tetragonal CuSrO₂, uniaxial strain ε = +0.75% along [100] by PET-OMAD-S (machine-learned potential) → lowest zone-center optical phonon frequency (negative if imaginary) 142.5 cm^-1